First-principles data

Crystal	Symmetry	System	expt.	Theory	Remark	Result
IrCo5	Cm	(010) surface, 7.6 Å film	-	vdW-DF-cx	-	density of states within about 0.2 eV of the Fermi energy 1.221 states/eV per atom; spin polarisation of the electronic states near the Fermi level -41.45 %; largest local magnetic moment (spin contribution) 1.912 μB
RbGaBiH	P3m1, trigonal	neutral Bi vacancy, supercell of 36 atoms	-	BEEF-vdW	doubtful	total spin magnetic moment of the cell 0.499 μB; largest local magnetic moment (spin contribution) 0.033 μB
Y6SiTe3Se2	C2/m	-	-	DFT-r2SCAN	-	computed bandgap 0.00 eV
KMnCl3	P4/mbm, tetragonal	-	KMnCl3 (phase not stated): formation enthalpy = -223.4 kcal/mol (298 K, solution calorimetry)	r2SCAN+rVV10	not the ground state; doubtful: it includes the strain energy of another functional's geometry	heat of formation -1.93 eV/atom
GaAl5N6	P3m1, trigonal	neutral N vacancy (site 6 of 6), 48 atoms per supercell, pure elements as reference	-	DFT-r2SCAN	-	E_form 6.58 eV
Pd2Te2SeS	-	B-for-Se substitution in a sheet, 1-in-4 replacement	-	DFT-r2SCAN	-	density of states within about 0.4 eV of the Fermi energy 0.429 states/eV per atom
K2Ti2O5	C2/m, monoclinic	-	-	RS-DDH	-	computed widest DOS gap near the Fermi level E_F 6.214 eV; computed energy separation between the highest filled and lowest empty states 6.214 eV
Cd2HgZn2S5	Cm, monoclinic	(010)-oriented surface, 4.0 Å thick	-	DFT-HSE06	-	computed minimum direct band gap 3.041 eV
WAlN2	P3m1, trigonal	(11-20)-oriented surface, 7.5 Å thick	-	r2SCAN+D3(BJ)	-	density of states within about 0.2 eV of the Fermi energy 0.176 states/eV per atom
IrRhCuSi	F-43m	Li substituting for Cu, 1 in 8	-	DFT-HSE06	-	density of states within about 0.4 eV of the Fermi energy 0.236 states/eV per atom
AgSO4	I-4	(100) surface, 8.8 Å film	-	DFT-HSE06	-	computed bandgap 0.00 eV
Ruddlesden-Popper Sr2TiO4	I4/mmm, tetragonal	(100)-oriented surface, 3.9 Å thick	-	DFT-PBEsol	-	E_vac − E_VBM 4.27 eV
TiSnPt2Se8	Cm	sheet, 2 layers	-	HSE06+D3	-	nearest-neighbor distance averaged over all atoms 2.521 Å; thickness t measured between outermost atomic centres 9.318 Å; mean interlayer d-spacing 6.165 Å
Ge2TiSiO8	Pmmm, orthorhombic	-	-	DFT-HSE06	-	computed bandgap 3.08 eV
A15 Mo3Ge	-	Cu-for-Ge substitution, 1-in-8 replacement	-	DFT-r2SCAN	doubtful	ΔE_sub 0.74 eV
β-RbCrCl3	-	(110)-oriented surface, 12.0 Å thick	-	DFT-r2SCAN	not the ground state	E_vac − E_VBM 3.77 eV